Computed values

Task: estimate the HSE06 result for CaAc3Mn4O12 (Amm2).
Answer: largest sphere-integrated Mn moment magnitude 3.32 μ_B

Task: estimate the r2SCAN+U result for CoTi(SO4)3 (Cc).
Answer: effective electron mass at 6° to the ab-plane normal 4.9 m0, effective electron mass in the b direction 5.7 m0 and electron effective mass me* at 6° from a 6.0 m0

Task: estimate the r²SCAN result for AgRhIO6 (P-31c).
Answer: absolute local spin moment on Ag including SOC 0.21 μ_B, absolute local spin moment on Rh including SOC 0.32 μ_B and total spin magnetic moment with spin-orbit coupling 0.98 μB per formula unit

Task: estimate the r²SCAN result for intermetallic Hf4InSn (Cmmm).
Answer: closest Hf–Hf contact distance 3.08 Å and nearest-neighbour bond length d(In–Sn) 3.11 Å